Calculated properties

cyclo[C(CC)CCC(CH2)CHCH]_ads → cyclo[C(CC)CCC(CH)CHCH]_ads + H_ads at the ruthenium (10-15) surface / rev-vdW-DF2 (remark: not checked against measurements) / energy change of the surface reaction, each species adsorbed on its own: 0.27 eV
the reaction SiH2OC(CH3)(CHC(CH3)(O))* → acac* + SiH2* on Mo(110), acac: acetylacetonate / RPBE//rev-vdW-DF2 (remark: not checked against measurements) / energy change of the surface reaction, each species adsorbed on its own: -0.78 eV